1. gaseous AgF2, name: silver difluoride: ωB97M-V//ωB97X-D3(BJ) (remark: not checked against measurements; a ground state's spin is unsure) ionization energy (adiabatic) 12.25 eV
2. slab model of the orthorhombic Pca21 Hf₀.₅Zr₀.₅O₂ (011) surface (free-standing, 6 cation layers), polar axis: c, ordering: alternate Hf/Zr planes, positive face: F⁻ added, negative face: O → F, count on each face: 1 per 37 Å² cell: r2SCAN+rVV10 (remark: not checked against measurements) mean bond length of F bound to 1 cation (at the polarization's positive face) 1.91 Å, mean Bader charge of F bound to 1 cation (at the polarization's positive face) -0.69 e, mean M–(μ_2-O) bond distance on the face with positive bound charge 1.98 Å, average Bader charge of 2-fold coordinated O on the positive polar surface -1.25 e, mean M–(μ_3-O) bond distance on the face with positive bound charge 2.10 Å, average Bader charge of 3-fold coordinated O on the positive polar surface -1.29 e
3. SiO2 on the polar faces of 4H-SiC (model 2), Si atom (bonded to 4 O at 1.61 to 1.62 Å; 4.7 Å into the amorphous SiO2 from the interface at the C face (000-1) of 4H-SiC) in a stack: r2SCAN ΔSCF on HSE06 geometries (remark: atoms' shifts narrowly missed their lab check; one small model of the interface; the frozen core made Si's shifts 12% too large in test molecules; includes this model's interface dipole) Si 2p core-electron binding energy shift (ΔCEBE), with the 4H-SiC interior average set to zero 2.91 eV
4. the gas-phase insertion IrH(CO)4 + SiH2 → Ir(SiH3)(CO)4: ωB97X-D3(BJ) r(Ir···H) in the product (cleaved bond) 3.29 Å, Mayer's bond order for the ruptured iridium-hydrogen bond in the reaction product 0.00, Ir–Si internuclear separation for the product's new bond 2.44 Å, Mayer bond order of the product's new iridium–silicon bond 0.76, Si–H internuclear separation for the product's new bond 1.49 Å, Mayer bond order of the product's new silicon–hydrogen bond 0.95
5. an O vacancy near the interface of orthorhombic Hf0.5Zr0.5O2(100) on amorphous SiO2, 3.0 Å into the orthorhombic Hf0.5Zr0.5O2 from interface 1, at a site bonded to 2 Hf + 2 Zr: HISS (remark: one site in one model; a nearby site is lower; a lower state of another sort isn't counted; the same calculation in HSE06 missed its lab check) effective Hubbard correlation energy U of the defect at charge +1 0.09 eV
6. interfacial O in a coherent heterostructure of Cu(111) and two h-BN layers, one impurity atom per 0.66 nm², near-coincidence match of 1:1 surface cells, in-plane rotation 0°, misfit accommodated by straining BN 0.7% and 0.7%: rev-vdW-DF2 (remark: the same calculation in r2SCAN missed its lab check; an idealized interface, with no sites tried inside the BN) Rice-Wang strengthening energy per solute atom (positive = strengthening, negative = embrittling), solute remaining on the Cu surface 0.12 eV
7. OH adsorbed on amorphous SiO2 with 4.1 OH per nm², 0.69 intact molecules per nm²: ωB97M-V//r2SCAN+rVV10 (remark: the same calculation in r2SCAN+rVV10 missed its lab check; distant slab atoms move, so it may depend on the cell's size; one small patch, and a learned potential made the glass; the surface is metastable, as it has a lower form; a bond of the surface opens) binding energy to the surface (negative if bound) -0.76 eV
8. aluminum substituting for indium together with added hydrogen near the amorphous HfO₂/amorphous In₂O₃ interface, 3.0 Å deep in a-In₂O₃, measured from interface 1: HSE (remark: one site in one model; not checked against measurements) ΔE of the passivation reaction with H₂ molecules as reference, E_F = midgap of a-In₂O₃ (ΔE < 0 exothermic) -2.37 eV
9. (Na, Al)-codoped ZnO in the rocksalt structure (16.7% and 16.7% of cation sites, respectively), unstressed, disorder represented by a single Zn₃₂Na₈Al₈O₄₈ quasirandom cell: r2SCAN+rVV10 (remark: not checked against measurements) unit-cell dimension a 4.245 Å
10. single N atom inserted into amorphous Ti₄₂Si₈N₅₀, in one cell, at the highest saddle of the easiest endless path, with nearby atoms N 1.39, Ti 2.02, Ti 2.02, Ti 2.13, Ti 2.17 Å away, without zero-point energy: PBEsol on rescaled r2SCAN geometries (remark: not checked against measurements; the glass itself settled at a site, which makes this unsure; a most stable site has a host atom moved to another place, and a lower one may have been missed; exchange with the host's own atoms wasn't searched, and may be easier; for H in metallic glasses such barriers are mostly above the measured ones; a learned potential made the glass) E_a for diffusion 3.23 eV
11. intermediate in the aqueous cleavage of the Si-C bond of Si(OSiH3)3-CH3 (a cluster model of a low-k organosilicate) by water (helped by NH3), 3 further explicit waters, etchant at 1 mol/L, associative path; at this point: adduct: ωB97M-V/SMD//B3LYP-D4 Wiberg bond order between the central Si and the leaving C 0.77, intrinsic atomic orbital (IAO) charge on the Si center 1.76 e, intrinsic atomic orbital (IAO) charge of the departing carbon -0.91 e
12. Ta(CH₃)F₄···Al(CH₃)₂F product complex formed by gas-phase ligand exchange between TaF₅ and Al(CH₃)₃, calculated as a singlet: ωB97M-V//ωB97X-D3(BJ) (remark: not checked against measurements) H_rel (298 K, separated reactants as zero) -145.5 kJ mol⁻¹